Calculated properties

Calculations on N on O's site near the interface of amorphous SiO2 on amorphous InGaZnO4 (5.5 Å into the amorphous SiO2 from interface 1, at a site bonded to 2 Si) with DFT-HSE06 (remark: one site in one model; a metastable level; this method missed its lab check) yield a (+1/0) charge transition level above the VBM of amorphous InGaZnO4 of 1.12 eV, a thermodynamic transition level (+1/0), energy below the conduction band minimum of amorphous InGaZnO4 of 1.50 eV, a (+1/0) charge transition level above the VBM of amorphous SiO2 of 1.87 eV and a thermodynamic transition level (+1/0), energy below the conduction band minimum of amorphous SiO2 of 5.60 eV.
Calculations on substitutional zinc (Zn_Hf) near the interface in an amorphous HfO2-on-InGaZnO4 stack, both layers amorphous (layer: amorphous HfO2, distance from interface 2: 5.5 Å, bonded atoms: 7 O) with DFT-HSE06 (remark: one site in one model; a metastable level; this method missed its lab check) yield a (-1/-2) charge transition level above the VBM of amorphous InGaZnO4 of 1.35 eV, a thermodynamic transition level (-1/-2), energy below the conduction band minimum of amorphous InGaZnO4 of 1.28 eV, a (-1/-2) charge transition level above the VBM of amorphous HfO2 of 0.96 eV and a thermodynamic transition level (-1/-2), energy below the conduction band minimum of amorphous HfO2 of 4.59 eV.